First-principles data

transition-state theory on optB88-vdW//r²SCAN+rVV10 (no better than guessing on published processes) run on bare TiN(100) versus amorphous SiO2 with 4.1 OH per nm², initial uptake of MoCl5 after the inhibitor benzotriazole (100 Pa; a layer with a one-molecule gap in each cell wherever it stays), precursor at 10 Pa (remark: r2SCAN+rVV10 missed its lab check on sticking probabilities; first steps on ideal surfaces, not a film's selectivity; one patch of a glass that a learned potential made; the limits are for a further step that takes 1 s or no time; the slab has a lower form; this approach missed its lab check on selectivity; uptake on SiO2 may be too low; uptake on TiN(100) is rough) finished: lower-bound log₁₀ uptake-rate ratio, TiN(100)/SiO2, at 400 °C = -8.5, upper limit of log10 of the uptake rate on TiN(100) over that on SiO2 at 400 °C = -6.4